Calculated properties

1. InPdAu2Cu (space group P3m1): GGA-PBEsol lowest optical phonon at the zone centre (negative if imaginary) 20.62 cm⁻¹
2. Cd2Pd2MgBa (space group P-3m1), at the lattice parameters of BaMgPd2Zn2: HSE lowest optical phonon at the zone centre (negative if imaginary) 33.96 cm⁻¹
3. ordered Ga0.5In0.5S (space group R-3m): MACE-MPA-0 (machine-learned potential) lowest optical phonon at the zone centre (negative if imaginary) -62.87 cm⁻¹
4. ZnAu3 (space group Pm-3m): GGA-PBEsol lowest optical phonon at the zone centre (negative if imaginary) 69.42 cm⁻¹, electron-phonon coupling constant λ 0.640, electrons' mean free path at 300 K 6.442 nm